First-principles data

compound; symmetry; system; theory; average volume per atom [Å^3/atom]
ordered Mg0.4Cd0.6S; Imm2; biaxially strained by +1% in the (100) plane; PBEsol; 24